crystal & theory & remark & bond dissociation energy at 0 K [eV] \\
\hline
gas-phase dissociation MoCpH(CO)2 → MoCpH(CO) + CO & B2GP-PLYP-D3(BJ)//ωB97X-D3(BJ) & not checked against measurements; a ground state's spin is unsure & 2.18 \\